Cl_{S} (site 2 of 2) in Sc₄CS₃ [I4/mmm] (site fraction 1/12) was studied in vdW-DF2 (remark: doubtful: it includes the strain energy of another functional's geometry), where its substitution energy equals 1.5 eV. Within MS0, Ba substituting for Ca in Sr3Ca2Sb3 [P63/mcm] (1 in 8) (remark: doubtful: it includes the strain energy of another functional's geometry) is found to have a substitution energy of 0.0 eV. Within HSE03, Zr3Mo3N4 [R32] is found to have a density of states within about 0.4 eV of the Fermi level of 0.404 states/eV per atom. Cl substituting for Se (next to 3 Ba and 3 La) in BaLa2Se3 [P-3m1] (1 in 12) was studied in r2SCAN, where its density of states within about 0.4 eV of the Fermi level equals 0.506 states/eV per atom.